Computed values

r2SCAN run on Hf6W3Mo2Re6Zn (#166) finished: average energy of a set of vacancies = 3.61 eV